| Compound | Theory | Remark | Result |
|---|---|---|---|
| MgF2 (110) on a cubic CdSe (110) substrate | r2SCAN+rVV10 with HSE06 band edges | - | VBM of MgF2 relative to CdSe -5.17 eV; CBM of MgF2 relative to CdSe 3.07 eV |
| SrRuO3 (010) deposited on MgAs4 (101) | r2SCAN+rVV10 | this method failed a lab check: work of separation | separation work 1.88 J/m2 |